Calculated properties

Crystal, Symmetry, Case, Method, Result
trigonal Ag2ScAlO4, "P-3m1, trigonal", 1/1 superlattice, PET-OMat-S+D3(BJ) (machine-learned potential), volume 12.4 Å³/atom
tetragonal Ti4Fe, "I4/m, tetragonal", pressure: 12 GPa, HSE, lowest optical phonon at the zone centre (negative if imaginary) 87.88 cm⁻¹
orthorhombic Ba2Ga2O5, "Imma, orthorhombic", -, GGA-PBEsol, lowest optical phonon at the zone centre (negative if imaginary) -152.2 cm⁻¹
GeSi7, Cm, -, PBEsol+SOC, volume 20.3 Å³/atom